Simulation summary

Cu2HfBr6 in R-3 / PBEsol+U+D3(BJ) / CBM effective mass 1.01 m_0